We ran r2SCAN on B at the [11̄00](112̄4) STGB in hcp Ru (tilt axis [11̄00], boundary plane (112̄4)) (Γ = 1/0.65 atoms/nm²) (remark: not checked against measurements; the host has moments that may be an artifact) and found that its free-surface segregation energy from an interstitial site in bulk Ru (negative if bound) (solute at its most stable site on either fracture surface) is -1.95 eV.

When the gas-phase reaction Si(CH3)3(NHSi(CH3)3) + SiH(OSiH3)3 → SiH(CH3)3 + Si(CH3)3(NHSi(OSiH3)3) (second reactant: a molecular model of a hydride; surface modeled: silica) is calculated with ωB97X-D3(BJ), the Si-H distance (new bond in the first product) is 1.49 Å, the Si-H Mayer bond order (new bond in the first product) is 0.94, the Hirshfeld charge on the Si in the first product is 0.36 e, the Si-N distance (new bond in the second product) is 1.69 Å, the Si-N Mayer bond order (new bond in the second product) is 1.25 and the Hirshfeld charge on the Si at the reaction site in the second product is 0.58 e.

When the gas-phase reaction Fe(CO)4(PMe3) → Fe(CO)4 + PMe3 is calculated with a collision-limit estimate on CCSD(T)//PBE0-D3(BJ) (remark: not checked against measurements; a ground state's spin is unsure; the program warned about an electronic state; a large T1 diagnostic), the log10 of an upper bound on the high-pressure rate constant in s⁻¹ (200 °C) is -6.0, the log10 of an upper bound on the high-pressure rate constant in s⁻¹ (300 °C) is -1.3 and the log10 of an upper bound on the high-pressure rate constant in s⁻¹ (400 °C) is 1.9.

When HfCl4 adsorbed on Cu(100), with half a layer of Cl in fourfold hollows (c(2×2)) (not dissociated, surface concentration 0.99E14 cm-2) is calculated with vdW-DF2 (remark: not checked against measurements), the adsorption energy (negative if bound) is -0.43 eV.

When amorphous In-Zn oxide (In:Zn = 1:1) is calculated with G0W0@r²SCAN (remark: a learned potential made the glass; larger cells give narrower gaps), the computed gap with tail states is 2.27 eV.

We ran PBE0-D3(BJ)//ωB97X-D3(BJ) on the gas-phase dissociative electron attachment e⁻ + ZrCl3(OiPr) → ZrCl3 + OiPr⁻ (remark: not checked against measurements) and found that its thermochemical threshold energy at 0 K is 3.33 eV.

We ran HSE06-D3(BJ)//r²SCAN+rVV10 on the reaction O-[C4H12NSi]* + HfCl4 → O-HfCl3* + [C4H12NSi]Cl* at a full inhibitor layer of bis(dimethylamino)dimethylsilane (bound by SiMe2(NMe2)2 + H* → SiC4H12N* + C2H7N; 2.0 per nm²), less one molecule per cell, on a-TiO₂ slab with 4.1 surface OH per nm² (supercell area of 1.46 nm²) (remark: not checked against measurements; one patch of a glass that a learned potential made) and found that its reaction energy (from the separated reactants to the adsorbed products) is -0.97 eV.

We ran rev-vdW-DF2 on Ir(C₂H₅)Cl₂(ads) → IrCl₂(ads) + C₂H₅(ads) on Ir(111) (remark: this method puts whole depositions too far uphill; a bond is so stretched that an adsorbate may be little more than its pieces) and found that its reaction energy (each species adsorbed separately) is -0.18 eV.

We ran HSE06 on r²SCAN geometries on an In atom (neighbours O at 2.04, 2.12, 2.20 and 2.27 Å; nearest metal Zn at 2.99 Å; 2.3 Å from the defect) with the most spin in its sphere at an O vacancy (charge +1; the missing O was bonded to 1 In and 2 Zn; nearest metals Zn at 2.0 Å, Zn at 2.3 Å, In at 2.3 Å, Ga at 3.3 Å and Ga at 3.5 Å) in amorphous phase of In-Ga-Zn-O with 1:1:2 cation stoichiometry (remark: a learned potential made the glass; it may ionize in a larger cell; this form is never the stable one in HSE06) and found that its net s spin on the atom (in its PAW sphere) is 0.090 electrons, its net p spin on the atom (in its PAW sphere) is 0.035 electrons and its net d spin on the atom (in its PAW sphere) is 0.008 electrons.

We ran HSE06 on Hf2Co [Fd-3m] (r2SCAN structure) and found that its ballistic conductance per area (across the (001) plane) is 0.297 ×10¹⁵ S/m², its ballistic conductance per area (across the (110) plane) is 0.337 ×10¹⁵ S/m² and its ballistic conductance per area (across the (111) plane) is 0.359 ×10¹⁵ S/m².

We ran LAK on r²SCAN geometries on a Ga atom (bonded to 4 O at 1.82 to 1.89 Å) in low-density a-InGaZnO₄ model with ρ = 5.53 g·cm⁻³ (quenched, defect-free, sample ID 5) (remark: such values missed their lab check; a learned potential made the glass) and found that its quadrupole coupling C_Q of ⁷¹Ga is 14.6 MHz.

We ran ωB97M-V//ωB97X-D3(BJ) on the gas-phase dissociation SiEt3Cl⁺ → SiEt2Cl + C2H5⁺ (remark: not checked against measurements) and found that its dissociation energy at 0 K is 2.79 eV.